With PBEsol, we obtain for the (11-20) face of hexagonal Al4TiLa in No. 191 (4.5 Å thick layer) a surface energy γ of 1.32 J m⁻². Calculations on the (100) face of orthorhombic ordered Mg0.5Zn0.5 in No. 59 (9.3 Å thick layer) with PBE yield a surface energy γ of 0.65 J m⁻². Calculations on the (110) face of monoclinic Sn4Ni3 in No. 12 (7.8 Å thick layer) with PBEsol (remark: doubtful: it includes the strain energy of another functional's geometry) yield a surface energy γ of 1.28 J m⁻². Calculations on the (110) surface of Li2GeO3 in Cmc21 (9.5 Å film) with PBEsol yield a surface energy γ of 0.91 J m⁻². With PBEsol, we obtain for the (100) face of orthorhombic ZnCd2S2Se in No. 44 (4.1 Å thick layer) a surface energy γ of 0.34 J m⁻². Calculations on the (010) face of monoclinic ordered In0.5Ga0.5AlS3 in No. 8 (3.7 Å thick layer) with PBE (remark: doubtful: it includes the strain energy of another functional's geometry) yield a surface energy γ of 0.40 J m⁻². With SCAN, we obtain for the (010) face of monoclinic Cd2CaC3N6 in No. 12 (5.3 Å thick layer) (remark: doubtful: it includes the strain energy of another functional's geometry) a surface energy γ of 0.58 J m⁻². With MACE-MPA-0 (machine-learned potential), we obtain for the (100) face of monoclinic FeCo in No. 12 (4.2 Å thick layer) a surface energy γ of 2.55 J m⁻². With r2SCAN, we obtain for the (001) surface of rock-salt YAs in Fm-3m (8.7 Å film) (remark: doubtful: it includes the strain energy of another functional's geometry) a surface energy γ of 0.75 J m⁻². With PET-OMAD-S (machine-learned potential), we obtain for the (11-20) face of rhombohedral B2NP in No. 160 (7.3 Å thick layer) a surface energy γ of 0.82 J m⁻². With r2SCAN, we obtain for the (001) surface of TiCoSi in Pnma (6.9 Å film) (remark: doubtful: it includes the strain energy of another functional's geometry) a surface energy γ of 2.88 J m⁻². With PET-MAD-S 1.6 (machine-learned potential), we obtain for the (110) face of orthorhombic InAuPdPt in No. 25 (4.8 Å thick layer) a surface energy γ of 1.06 J m⁻². With PBE, we obtain for the (100) face of orthorhombic ordered Si1.5Ge0.5C in No. 44 (7.8 Å thick layer) (remark: doubtful: it includes the strain energy of another functional's geometry) a surface energy γ of 1.41 J m⁻². With PBE, we obtain for the (100) face of orthorhombic TlCsP2S6 in No. 44 (7.1 Å thick layer) (remark: doubtful: it includes the strain energy of another functional's geometry) a surface energy γ of 0.08 J m⁻². Calculations on the (100) surface of ScIrSi3 in I4mm (8.1 Å film) with LDA (remark: doubtful: it includes the strain energy of another functional's geometry) yield a surface energy γ of 1.31 J m⁻². With PBE, we obtain for the (11-20) face of rhombohedral CdSiN2 in No. 160 (7.9 Å thick layer) a surface energy γ of 0.28 J m⁻². Calculations on the (0001) face of D019 Co3Nb (6.2 Å thick layer) with PBE yield a surface energy γ of 2.63 J m⁻². Calculations on the (110) face of orthorhombic Pd2ZnMn in No. 47 (9.0 Å thick layer) with PET-OMat-S (machine-learned potential) yield a surface energy γ of 1.17 J m⁻². Calculations on the (001) face of monoclinic PdFeSi2 in No. 4 (14.0 Å thick layer) with MACE-MPA-0 (machine-learned potential) yield a surface energy γ of 1.47 J m⁻². Calculations on the (110) face of tetragonal germanium diselenide (GeSe2) in No. 122 (15.0 Å thick layer) with LAK (remark: doubtful: it includes the strain energy of another functional's geometry) yield a surface energy γ of 0.51 J m⁻². Calculations on the (001) surface of RhCu2 in I4/mmm (10.9 Å film) with PBE yield a surface energy γ of 1.53 J m⁻². With r2SCAN, we obtain for the (110) face of tetragonal VTaC2 in No. 123 (6.5 Å thick layer) a surface energy γ of 1.52 J m⁻². With PBE, we obtain for the (010) face of monoclinic AlBNP in No. 8 (6.1 Å thick layer) (remark: doubtful: it includes the strain energy of another functional's geometry) a surface energy γ of 0.61 J m⁻². With RPBE, we obtain for the (10-10) surface of AlIn2Ga3As6 in P31m (12.3 Å film) (remark: doubtful: it includes the strain energy of another functional's geometry) a surface energy γ of 0.35 J m⁻².